Simulation summary

hybrid DFT (HSE06) predicts that K on Sn's site in rutile SnO2 (space group P42/mnm) (remark: the host's gap may be too narrow) has a transition level above valence band (-2/-3) of 1.80 eV and a transition level below conduction band (-2/-3) of 1.07 eV.
r2SCAN+rVV10 gives the reaction N-H* + Hf(NEtMe)4 → N-Hf(NEtMe)3* + HNEtMe (Hf(NEtMe)4 = tetrakis(ethylmethylamido)hafnium) on AlN(0001), with NH2 on three in four of the top Al atoms and NH3 on the rest (1.00 nm² cell) (remark: not checked against measurements; the polar slab has an unscreened field) a reaction energy (from the separated reactants to the adsorbed products) of -0.18 eV, a reaction energy (from the separated reactants to the separated products) of 0.27 eV, a reaction energy (from the separated reactants to the separated products, with the surface annealed) of -1.39 eV and a desorption energy of the gaseous product of 0.44 eV.
transition-state theory on HSE06-D3(BJ)//r2SCAN+rVV10 predicts that Mo(CO)6 adsorbed on a full inhibitor layer of HCOOH (bound by HCOOH + NH2* → CHO2* + NH3; 4.3 per nm²), less one molecule per cell, on amorphous Si3N4 with surface densities of 4.3 NH2 and 4.3 NH per nm² (surface cell area 1.16 nm², p = 10 Pa) (remark: not checked against measurements; one patch of a glass that a learned potential made; the slab has a lower form; with estimated vibrations) has a log10 of the equilibrium fractional coverage by the intact molecule, ignoring reactions (250 °C) of -6.6.
r2SCAN+rVV10 predicts that TiO2:Mg (rutile, 1 Mg_Ti + 1 V_O in 8 f.u.) (most stable configuration found, (101)-oriented film pseudomorphic on IrO2, P1 symmetry, axes of the ideal rutile cell) (remark: not checked against measurements; for one orientation of the dopants; undoped rutile TiO2 comes out much too soft; includes local shifts around the defects) has a mean polar displacement of Ti along a of 0.000 Å, a mean polar displacement of Ti along b of 0.002 Å, a mean polar displacement of Ti along c of 0.089 Å and an ionic polarization from formal charges of 14.5 μC/cm².